First-principles data

CsKH$_2$ (cesium potassium hydride) (space group R$\bar{3}$m, rhombohedral); DFT (PBEsol); mean atomic volume 26.0 A^3/atom
CdI2-type SnSe$_2$, -1% (0001) biaxial strain; HSE06@PBE; calculated smallest valence-to-conduction band gap at the same k-point 1.763 eV [lab value: unstrained SnSe2 (CdI2 type, P-3m1): smallest direct gap 1.62 eV (single crystal, 300 K, forbidden direct transitions, optical absorption edge)]